r²SCAN run on Zr2PbP (P6_3/mmc), -1.5% biaxial strain in the (10-10) plane, other dimensions held finished: strain energy = 7.159 meV atom⁻¹, average in-plane stress (tensile positive) = -3.668 GPa
GFN1-xTB (tight binding) run on Nb15Co (Cmmm), +1.6% uniaxial strain along [010], other dimensions held finished: strain energy = 3.035 meV atom⁻¹, σ_uniaxial (tensile > 0) = 2.224 GPa
r²SCAN run on In5SnSb2AsTe (P1), +3% biaxial strain in the (001) plane finished: strain energy = 12.56 meV atom⁻¹, average in-plane stress (tensile positive) = 1.943 GPa
LDA run on YMnFeGe2 (I-4m2), +1.5% biaxial strain in the (001) plane, other dimensions held finished: strain energy = 6.713 meV atom⁻¹, average in-plane stress (tensile positive) = 4.567 GPa
r²SCAN run on B5N3As2 (Cm), +1% biaxial strain in the (001) plane finished: strain energy = 2.550 meV atom⁻¹, average in-plane stress (tensile positive) = 4.957 GPa
PBEsol run on Rb2Na2Pb4SbAs3 (Cm), +2% biaxial strain in the (001) plane, other dimensions held finished: strain energy = 4.060 meV atom⁻¹, average in-plane stress (tensile positive) = 0.951 GPa
PBEsol run on Co5Pd (P4/mmm), -1.5% biaxial strain in the (110) plane (remark: doubtful) finished: strain energy = 4.903 meV atom⁻¹
PBEsol run on Cs2NiBrCl5 (I4mm), -1.2% biaxial strain in the (001) plane finished: strain energy = 0.694 meV atom⁻¹, average in-plane stress (tensile positive) = -0.258 GPa
rigid-ion Morse (force field) run on Mg2Zn3O5 (Imm2), -4.5% biaxial strain in the (001) plane finished: strain energy = 14.05 meV atom⁻¹, average in-plane stress (tensile positive) = -4.656 GPa
PBEsol run on RuIrNi2Al4 (Pmm2), +2.25% biaxial strain in the (001) plane finished: strain energy = 14.09 meV atom⁻¹, average in-plane stress (tensile positive) = 7.619 GPa
MACE-MPA-0 (machine-learned potential) run on Hf2PdNi3Al2 (P3m1), -0.5% uniaxial strain along [11-20] finished: strain energy = 0.209 meV atom⁻¹, σ_uniaxial (tensile > 0) = -0.880 GPa
r²SCAN run on chalcopyrite-type zinc tin diphosphide, +2% biaxial strain in the (110) plane finished: strain energy = 8.623 meV atom⁻¹, average in-plane stress (tensile positive) = 3.021 GPa
rVV10 run on C7H7ClO4 (P-1), +1.5% biaxial strain in the (010) plane finished: strain energy = 0.274 meV atom⁻¹, average in-plane stress (tensile positive) = 0.303 GPa
PET-OMat-S (machine-learned potential) run on Cu3Ag2Sn (Amm2), +3.6% uniaxial strain along [100] finished: strain energy = 2.705 meV atom⁻¹, σ_uniaxial (tensile > 0) = 1.890 GPa
PBEsol run on ZnGaAsS (R3m), -0.8% biaxial strain in the (0001) plane finished: strain energy = 1.755 meV atom⁻¹, average in-plane stress (tensile positive) = -1.319 GPa
r2SCAN+D3(BJ) run on Sb4Te3 (R-3m), +2.4% uniaxial strain along [0001] finished: strain energy = 1.301 meV atom⁻¹, σ_uniaxial (tensile > 0) = 0.540 GPa
r²SCAN run on LiNbO3-type zinc metatitanate, +1.2% uniaxial strain along [0001] finished: strain energy = 0.743 meV atom⁻¹, σ_uniaxial (tensile > 0) = 2.448 GPa
PBEsol run on MgCd4S3Te2 (R3m), -1.5% uniaxial strain along [0001] finished: strain energy = 1.287 meV atom⁻¹, σ_uniaxial (tensile > 0) = -0.890 GPa
PET-OMAD-S (machine-learned potential) run on V2CrFe (Fm-3m), +4.5% shear strain between [110] and [001] finished: strain energy = 5.552 meV atom⁻¹, shearing stress (τ) = 3.442 GPa
MACE-MPA-0 (machine-learned potential) run on Sn5S2Se2Te (R3m), +1.6% biaxial strain in the (10-10) plane, other dimensions held finished: strain energy = 2.888 meV atom⁻¹, average in-plane stress (tensile positive) = 1.211 GPa
rVV10 run on C6H8O4 (P1), +3.6% biaxial strain in the (010) plane, other dimensions held finished: strain energy = 3.321 meV atom⁻¹, average in-plane stress (tensile positive) = 1.500 GPa
PET-OMAD-S (machine-learned potential) run on Cd3HgS4 (Amm2), +1.5% biaxial strain in the (010) plane finished: strain energy = 2.825 meV atom⁻¹, average in-plane stress (tensile positive) = 1.159 GPa
r2SCAN+D3(BJ) run on LaZnGeI (R-3m), +3.6% biaxial strain in the (0001) plane, other dimensions held finished: strain energy = 22.99 meV atom⁻¹, average in-plane stress (tensile positive) = 3.320 GPa
PET-OMAD-S (machine-learned potential) run on beta-W-type Nb3In, +2% biaxial strain in the (001) plane finished: strain energy = 9.023 meV atom⁻¹, average in-plane stress (tensile positive) = 3.885 GPa
PET-OMAD-S (machine-learned potential) run on Ni3Si (Pm-3m), +3.6% shear strain between [110] and [001] finished: strain energy = 5.538 meV atom⁻¹, shearing stress (τ) = 4.676 GPa
TM run on TlSe-type InGaTe2 (I4/mcm), +3% uniaxial strain along [100] finished: strain energy = 2.069 meV atom⁻¹, σ_uniaxial (tensile > 0) = 0.845 GPa
r²SCAN run on SrB6 (strontium boride) (Pm-3m), -1.5% uniaxial strain along [110] finished: strain energy = 1.809 meV atom⁻¹, σ_uniaxial (tensile > 0) = -3.608 GPa
PET-OMat-S (machine-learned potential) run on HfTiIr4Zn2 (I-4m2), +0.8% biaxial strain in the (001) plane finished: strain energy = 1.047 meV atom⁻¹, average in-plane stress (tensile positive) = 1.456 GPa
PET-OMat-S (machine-learned potential) run on YSc3Pd8Cu4 (Immm), -1.5% uniaxial strain along [001] finished: strain energy = 1.529 meV atom⁻¹, σ_uniaxial (tensile > 0) = -2.095 GPa
vdW-DF-cx run on Mg4CuGa (I422), +0.8% biaxial strain in the (110) plane (remark: doubtful) finished: strain energy = 0.738 meV atom⁻¹
PET-OMAD-S (machine-learned potential) run on TaGe2 (Pnma), +1.5% uniaxial strain along [100] finished: strain energy = 2.248 meV atom⁻¹, σ_uniaxial (tensile > 0) = 2.887 GPa
PET-MAD-S 1.6 (machine-learned potential) run on Hf3Ti2In3 (Immm), +1.2% shear strain between [001] and [100] finished: strain energy = 0.488 meV atom⁻¹, shearing stress (τ) = 0.671 GPa